| Formula | Space group | Case | Theory | Remark | Surface energy σ [J/m²] |
|---|---|---|---|---|---|
| La5CSb3 | P63/mcm, No. 193 | (21-32) surface | r²SCAN | perhaps lowered by a distortion | 0.86 |
| lithium aluminum carbide (LiAlC) | Pnma, No. 62 | (201) surface | r²SCAN | - | 1.33 |
| PdPtIn2 intermetallic | Cmcm, No. 63 | (111) surface | r²SCAN | - | 0.90 |
| AgCuZnSiS4 | I-4, No. 82 | (110) surface | r²SCAN | - | 0.56 |
| Cs12Zn5GeSe12 | P1, No. 1 | (001) surface | r2SCAN+rVV10 | - | 0.27 |
| BaNd2Ir2H12Te | P-3m1, No. 164 | (10-11) surface | r²SCAN | - | 0.54 |
| aluminum chromium vanadium oxide (Al2Cr2V2O9) | P-3c1, No. 165 | (0001) surface | r²SCAN | may be polar | 2.11 |
| Gd2V2O2Se3 | P3m1, No. 156 | (0001) surface | r²SCAN | - | 1.34 |
| aluminum tantalum nitride (Al4TaN5) | P3m1, No. 156 | (11-20) surface | r²SCAN | - | 2.12 |
| Sc3WRe5 intermetallic | Imma, No. 74 | (010) surface | r²SCAN | - | 2.88 |
| TlInSeS | R3m, No. 160 | (10-17) surface | r2SCAN+rVV10 | - | 0.41 |
| Na3VO4 | Pmn21 | (120) surface | r²SCAN | - | 0.44 |